Simulation summary

defect chalcopyrite manganese gallium sulfide, start: r²SCAN by DFT (r2SCAN) => energy gap E$_g$ of the r²SCAN calculation used as input to G₀W₀ 2.54 eV
monoclinic MoTaCa$_2$O$_6$ [P2$_1$/m], start: r²SCAN by DFT (r2SCAN) => energy gap E$_g$ of the r²SCAN calculation used as input to G₀W₀ 1.23 eV